formula  symmetry  case  functional  result
Mo3Au2  I4/mmm  -  r2SCAN+SOC  density of states within about 0.2 eV of the Fermi level 0.671 states/eV per atom
FeLuNO  P4/mmm, No. 123  -  OFR2  density of states within about 0.2 eV of the Fermi level 0.580 states/eV per atom; mean Fermi velocity 2.051 10⁵ m/s; spin polarisation near the Fermi level -77.91 %; largest spin moment on one atom 3.468 μB
cubic NbBaO₃  -  -  DFT-r2SCAN  density of states within about 0.2 eV of the Fermi level 0.253 states/eV per atom
YCoSi2  Cmcm  -  DFT-r2SCAN  density of states within about 0.2 eV of the Fermi level 0.449 states/eV per atom
PtCu6In  P-6m2  -  MGGAC  density of states within about 0.2 eV of the Fermi level 0.328 states/eV per atom
YSc2Sn4  Immm  -  OFR2  density of states within about 0.2 eV of the Fermi level 0.495 states/eV per atom
InSb  P63/mmc  on the lattice of InAs  HSE12s  density of states within about 0.2 eV of the Fermi level 0.310 states/eV per atom; mean Fermi velocity 10.85 10⁵ m/s
AlPt₂Ca₂  Immm, No. 71  -  DFT-r2SCAN  density of states within about 0.2 eV of the Fermi level 0.380 states/eV per atom